Calculated properties

TaNbCN (space group P321, No. 150), 1:1 superlattice
functional: GGA-PBEsol
DOS within ~0.4 eV of E$_F$: 0.384 states/eV per atom

Re$_3$Ir (space group I4/mmm, No. 139)
functional: LDA
DOS within ~0.4 eV of E$_F$: 0.782 states/eV per atom

Li (space group Fm-3m)
functional: LAK
DOS within ~0.4 eV of E$_F$: 0.427 states/eV per atom

B1 CdO
functional: GGA-PBEsol
remark: doubtful: the average over energy may be far from the value at the Fermi level itself, and can even change the other way
DOS within ~0.4 eV of E$_F$: 0.046 states/eV per atom